When Nb2Mo2O11 (R-3m, #166) is calculated with LDA, the CBM effective mass is 0.65 m_0. We ran GGA-PBE on RbK2Mn2F7 (I4/mmm, #139) (ε_biax = +0.5% in the (001) plane) (remark: not the ground state) and found that its CBM effective mass is 0.51 m_0. We ran revPBE on ScCu2InO4 (P2/m, #10) (ε_biax = -0.5% in the (001) plane) and found that its CBM effective mass is 0.61 m_0. We ran GGA-PBEsol on TiSiN2O (Cc, #9) (remark: doubtful) and found that its CBM effective mass is 4.46 m_0. When BaSn3O4 (Cm, #8) (in the PbSn3O4 lattice) is calculated with r2SCAN+rVV10, the CBM effective mass is 2.31 m_0. We ran GGA-PBE on ordered Sn0.5Si0.5O2 (P2, #3) and found that its CBM effective mass is 0.53 m_0. We ran LAK on brannerite-type ThTi2O6 (+2% [001] uniaxial strain) (remark: doubtful) and found that its CBM effective mass is 2.02 m_0. When Ge2Sc2Te5 (P-3m1, #164) is calculated with RPBE, the CBM effective mass is 0.49 m_0. When K3LaI6 (Fm-3m) is calculated with r²SCAN (remark: doubtful), the CBM effective mass is 8.76 m_0. When alpha-rhombohedral B (shear strain of +2.4% between the [1-100] and [0001] directions) is calculated with WC (remark: doubtful), the CBM effective mass is 0.70 m_0. In experiments on unstrained B (β-rhombohedral, R-3m), the electron mass is 4.5 m_e. We ran GGA-PBEsol on LuYbAl2O6 (P-3m1, #164) and found that its CBM effective mass is 0.37 m_0. We ran PBE+D3(BJ) on LaLiH2F2 (R3m) (remark: doubtful) and found that its CBM effective mass is 2.79 m_0. When MgZnSi2N4 (Pc, #7) (+1.2% [010] uniaxial strain) is calculated with GGA-PBEsol, the CBM effective mass is 0.34 m_0. We ran GGA-PBE on CdSc2S4 (P1, #1) and found that its CBM effective mass is 1.98 m_0. When Sc2GeSiO7 (Cm, #8) is calculated with LDA, the CBM effective mass is 2.13 m_0. When SnSi5C6 (Cm, #8) (ε_biax = +1.2% in the (001) plane) is calculated with GFN1-xTB (tight binding) (remark: doubtful), the CBM effective mass is 0.48 m_0. We ran PBEsol+U on Cs2AuCuO4 (Amm2, #38) (remark: doubtful) and found that its CBM effective mass is 2.08 m_0. We ran GGA-PBEsol on KSr2AsBr2 (P-6m2, #187) and found that its CBM effective mass is 0.21 m_0. We ran r²SCAN on Mg2Cd4Se3Te3 (P3m1) (on the lattice of Mg2Zn4Se3Te3) and found that its CBM effective mass is 0.16 m_0. We ran GGA-PBE on hexagonal perovskite RbNiCl3 (remark: doubtful) and found that its CBM effective mass is 3.67 m_0. We ran LAK on Sc2GaAlO6 (Cm, #8) and found that its CBM effective mass is 0.55 m_0. When ordered GaSe0.75S0.25 (P3m1, #156) is calculated with r2SCAN+D3(BJ) (remark: doubtful), the CBM effective mass is 0.18 m_0. When Ge2SeTe (Cm) (+2% biaxial strain in the (010) plane) is calculated with r²SCAN, the CBM effective mass is 0.25 m_0. When a 2D form of ZnBiSbTe4 is calculated with GGA-PBEsol, the CBM effective mass is 0.21 m_0.